Calculations on trigonal Y3RhAl3Sn2 (space group P31m) with r2SCAN yield an a-axis length of 7.220 Å and a unit-cell parameter c of 4.341 Å.

Calculations on the trigonal Cd6SSe5(10-10) surface (space group P31m) (film thickness 12.8 Å) with PBEsol yield an E_vac − E_VBM of 5.81 eV.

With r2SCAN, we obtain for the trigonal VWAl(11-20) surface (space group P3m1) (film thickness 8.7 Å) an E_surf of 2.69 J m-2.

Calculations on monoclinic Nb4AgAu11 (space group Cm) (widely separated impurity pair) with r2SCAN yield a near-Fermi-level density of states (DOS, window half-width ≈ 0.4 eV) of 0.521 states/eV per atom and a defect pairing energy (negative when pairing is favourable) of -0.421 eV.

With r2SCAN, we obtain for Ti3Cu2In3 (space group P-62m) a near-Fermi-level density of states (DOS, window half-width ≈ 0.4 eV) of 0.632 states/eV per atom, an electron spin polarization in an energy window around EF of -27.47 % and a largest on-site spin moment of 0.283 μ_B.

With SevenNet-l3i5 (machine-learned potential), we obtain for hexagonal RuNi2Cu (space group P-6m2) a ΔHf of 0.08 eV per atom.

Calculations on tetragonal Zr2PdGa (space group P4/mmm) with SevenNet-l3i5 (machine-learned potential) (remark: doubtful: it relaxed to a cell whose proportions differ from the given one's by over 8%) yield an arithmetic mean of the Voigt and Reuss shear moduli of 18.73 GPa, a VRH-averaged elastic modulus E of 53.49 GPa, an elastic stiffness coefficient c11 of 130.9 GPa, an elastic stiffness coefficient c12 of 112.7 GPa, an elastic stiffness coefficient c13 of 137.4 GPa and an elastic stiffness coefficient c33 of 177.3 GPa.

With r2SCAN+D4+SOC, we obtain for a Hg-on-Ga substitution (site 3 of 6) in rhombohedral Ga6AlP6As (space group R3m) (1 out of 18) (remark: doubtful: it includes the strain energy of another functional's geometry) a ΔE_sub of 1.94 eV.

With PBEsol, we obtain for the rhombohedral strontium hexafluorotitanate(11-20) surface (space group R-3m) (film thickness 3.6 Å) an E_surf of 0.18 J m-2.

With PET-MAD-S 1.6+D3(BJ) (machine-learned potential), we obtain for In5As2Sb3 (space group Cm) an average volume per atom of 31.7 Å3/atom.

With r2SCAN+SOC, we obtain for orthorhombic WPt2Ge3 (space group Pmc2_1) a near-Fermi-level density of states (DOS, window half-width ≈ 0.4 eV) of 0.229 states/eV per atom.

With PBEsol, we obtain for SrMgLaIn (space group F-43m) (remark: without LO-TO splitting) a highest phonon wavenumber at q = 0 (without LO–TO splitting) of 176 1/cm.

Calculations on a neutral vacant Ta site in a sheet of PtTa2Se6 (27-atom host supercell) with HSE06 (remark: doubtful) yield a WF of 5.29 eV.

Calculations on the orthorhombic HfCoSi2(100) surface (space group Cmcm) (film thickness 9.3 Å) with r2SCAN yield an average nearest-neighbor distance ⟨dNN⟩ of 2.332 Å, a vertical distance between the film's topmost and bottommost nuclei of 7.981 Å and a shortest interatomic contact of 2.107 Å.

Calculations on TiNb2Mo3 (space group Amm2) with HISS+SOC yield a calculated energy band gap of 0.00 eV.

With PBEsol+DMFT, we obtain for Ti3Pd4 (space group R-3) a largest screened d-shell local moment in the paramagnetic phase of 0.264 μ_B and a largest instantaneous d-shell magnetic moment of 1.643 μ_B.

With HSE06, we obtain for a (11-20)-cut slab of ScTlGeCl6 (film thickness ~10 Å, plane indexed on the ordered lattice, F replacing the outermost Cl atoms) an E_vac − E_CBM of 2.76 eV.

With WC, we obtain for the tetragonal TiNbGe(101) surface (space group P4/nmm) (film thickness 9.7 Å) a calculated energy band gap of 0.00 eV.

Calculations on Hf2ZrNi4Sb4 (space group I-42m) with r2SCAN yield a calculated largest Eg near the Fermi energy of 0.800 eV and a calculated energy gap between occupied and unoccupied states of 0.800 eV.

With vdW-DF, we obtain for CaAg2Si2 (space group Fmmm) a calculated energy band gap of 0.00 eV.

Calculations on the hexagonal Hf4GePN2(11-20) surface (space group P-6m2) (film thickness 4.9 Å) with r2SCAN yield a WF of 3.54 eV.

Calculations on the (101) surface of WMo6 (space group I4/mmm) (9.3 Å film) with r2SCAN yield an average nearest-neighbor distance ⟨dNN⟩ of 2.612 Å, a vertical distance between the film's topmost and bottommost nuclei of 8.533 Å and a shortest interatomic contact of 2.541 Å.

Calculations on rhombohedral Sc4SiGe3O14 (space group R-3m) with HSE06 yield a calculated energy band gap of 5.48 eV.

With PBEsol, we obtain for a Co-on-Fe substitution in cubic perovskite BaFeO3 (1 out of 7) a near-Fermi-level density of states (DOS, window half-width ≈ 0.4 eV) of 0.267 states/eV per atom, an electron spin polarization in an energy window around EF of -26.46 %, a total spin magnetic moment of the cell of 23.35 μ_B and a largest on-site spin moment of 2.692 μ_B.

With r2SCAN+rVV10, we obtain for the monoclinic Y2NiF8(110) surface (space group C2/m) (film thickness 11.0 Å) an E_vac − E_CBM of 2.16 eV.

With PBEsol, we obtain for the cubic strontium nitride fluoride(001) surface (space group Fd-3m) (film thickness 10.6 Å) an E_surf of 0.51 J m-2.

Calculations on the monoclinic Ti8Ir2Ga(110) surface (space group C2/m) (film thickness 4.1 Å) with HSE06 yield a near-Fermi-level density of states (DOS, window half-width ≈ 0.2 eV) of 0.565 states/eV per atom.

Calculations on the (110) surface of β-PbO2 (space group P42/mnm) (10.6 Å film) with mTASK yield a calculated energy band gap of 0.35 eV. As measured, bulk PbO2 (β, P42/mnm) has an optical gap of 1.7 eV.

With rev-vdW-DF2, we obtain for a neutral Ru antisite on the Co site in tetragonal SrRuCoAs2 (space group I-4m2) (25-atom host supercell) a near-Fermi-level density of states (DOS, window half-width ≈ 0.4 eV) of 0.457 states/eV per atom.

Calculations on rhombohedral La4Ga2Al (space group R-3m) with SevenNet-l3i5 (machine-learned potential) yield an arithmetic mean of the Voigt and Reuss shear moduli of 10.41 GPa, a VRH-averaged elastic modulus E of 28.51 GPa, an elastic stiffness coefficient c11 of 58.71 GPa, an elastic stiffness coefficient c12 of 39.57 GPa, an elastic stiffness coefficient c13 of 18.02 GPa and an elastic stiffness coefficient c33 of 61.26 GPa.

Calculations on hexagonal Zr5Ge3 (space group P6_3/mcm) with HSE03 yield a near-Fermi-level density of states (DOS, window half-width ≈ 0.4 eV) of 0.422 states/eV per atom.

With r2SCAN, we obtain for an O-on-C substitution (site 1 of 2) in Nb4AlC3 MAX phase (x_O = 4.17%) an a-axis length of 3.146 Å, a unit-cell parameter c of 24.24 Å, an average nearest-neighbor distance at the 6-coordinate dopant site of 2.338 Å and a change in cell volume per atom of 0.115 %.